First-principles data

| compound | space group | functional | energy difference ΔE with respect to the Ima2 phase [meV per atom] |
|---|---|---|---|
| α-quartz SiO$_2$ | P3$_2$21, trigonal | PBE+D2 | -33.63 |